{"formula": "Sr3CdO4", "sg": "Pm-3m", "xc": "r2SCAN meta-GGA", "density ρ [g/cm3]": 5.66, "formation energy with respect to competing phases [meV per atom]": 38}
{"formula": "LaFe2Al2B", "sg": "P4/mmm, #123", "xc": "r2SCAN meta-GGA", "ΔHf [eV atom⁻¹]": -0.3}
{"formula": "CuAu2VTe4", "sg": "P-42m, #111", "xc": "the RPA on formation and cohesion (on r2SCAN's orbitals)", "RPA energy of formation ΔEf [eV atom⁻¹]": -0.176}
{"formula": "Li6RhIn", "sg": "Amm2", "xc": "derived from ABINIT (r2SCAN) and from the RPA on the volume (on r2SCAN's orbitals)", "RPA contraction [%]": 1.7}
{"formula": "FePd15Sn4", "sg": "P4/mmm, #123", "xc": "r2SCAN meta-GGA", "ΔHf [eV atom⁻¹]": -0.4}
{"formula": "Ti2Be17", "sg": "R-3m", "xc": "r2SCAN meta-GGA", "net magnetization [μB/atom]": 0.0}
{"formula": "CaY2O4", "sg": "Fd-3m", "xc": "HSE06 hybrid DFT", "theoretical min. direct gap [eV]": 5.93}
{"formula": "HfZr2N4", "sg": "Cmcm", "xc": "HSE06 hybrid DFT", "ΔHf [eV atom⁻¹]": -1.6}
{"formula": "NbV2O6", "sg": "P1, #1", "xc": "r2SCAN+U", "volume per atom [Å3/atom]": 11}
{"formula": "(30-1) Zn2Ge2AsP3 surface", "sg": "C2, #5", "xc": "r2SCAN meta-GGA", "surface formation energy [J m-2]": 0.9}
{"formula": "ZrTaN3", "sg": "Pnma, #62", "xc": "r2SCAN meta-GGA", "bulk elastic modulus [GPa]": 284}
{"formula": "MnFe2Co3", "sg": "P4/mmm, #123", "xc": "OFR2", "density ρ [g/cm3]": 8.43, "DOS at the Fermi level [per eV per atom]": 0.23}
{"formula": "Ag6VF12", "sg": "P-1, #2", "xc": "r2SCANh", "net magnetization [μB/atom]": 0.0}
{"formula": "(111) murdochite-type Ni6MnO8 surface", "sg": "Fm-3m, #225", "xc": "r2SCAN+U", "surface formation energy [J m-2]": 2.1}
{"formula": "(11-3) Ni4Pt5 surface", "sg": "C2/m, #12", "xc": "r2SCAN meta-GGA", "surface formation energy [J m-2]": 1.7}
{"formula": "Mn13Fe3", "sg": "Amm2", "case": "(010) surface", "xc": "r2SCAN meta-GGA", "surface formation energy [J m-2]": 1.8}
{"formula": "Tl2MnSnTe4", "sg": "I-42m, #121", "xc": "r2SCAN+rVV10", "ΔHf [eV atom⁻¹]": -0.4}
{"formula": "LiC3O3N3H3Cl", "sg": "R3m, #160", "xc": "r2SCAN meta-GGA", "density ρ [g/cm3]": 1.74, "formation energy with respect to competing phases [meV per atom]": -5, "atomization energy per atom [eV atom⁻¹]": 4.87}
{"formula": "Ag2AlBSe4", "sg": "I-4, #82", "xc": "HSE06 hybrid DFT", "theoretical min. direct gap [eV]": 2.40}
{"formula": "MgMnN2", "sg": "R-3m", "xc": "r2SCAN meta-GGA", "volume per atom [Å3/atom]": 9}
{"formula": "BiRu2O6", "sg": "P-31m", "xc": "r2SCAN meta-GGA", "bulk elastic modulus [GPa]": 145}
{"formula": "BaMg2S3", "sg": "Immm, #71", "xc": "derived from ABINIT (r2SCAN) and from the RPA on formation and cohesion (on r2SCAN's orbitals)", "formation energy difference (RPA − DFT) [eV atom⁻¹]": -0.05}
{"formula": "Ni2ZnGe", "sg": "Fm-3m, #225", "xc": "r2SCAN+rVV10", "net magnetization [μB/atom]": 0.0}
{"formula": "zinc-blende mercury selenide", "sg": "F-43m, #216", "experimental value": "bulk modulus = 53.8 GPa", "xc": "r2SCAN+rVV10", "bulk elastic modulus [GPa]": 53}